{"compound": "hydroxylated monoclinic HfO2(-111), with 2.3 terminal OH, 2.3 bridging OH and 2.3 H2O per nm²", "system": "reaction O-H* + AlCl3 → O-AlCl2* + HCl (first ligand exchange), 1.31 nm² cell", "method": "r2SCAN+rVV10", "remark": "other bonds change too", "length of the newly formed Al–O bond in the product [Å]": 1.81}
{"compound": "α-cristobalite SiO₂(101) slab with 4.9 single Si–OH groups per square nanometer of surface", "system": "reaction O-AlMe(OiPr)* + H2O2 → O-Al(OMe)(OiPr)* + H2O (oxidant's insertion; following O-H* + AlMe2(OiPr) → O-AlMe(OiPr)* + CH4; the grafted Al is bonded to one O and one OH of the surface), calculated in a cell of 1.63 square nanometers", "method": "r2SCAN+rVV10", "length of the newly formed Al–O bond in the product [Å]": 1.69, "length of the newly formed C–O bond in the product [Å]": 1.40}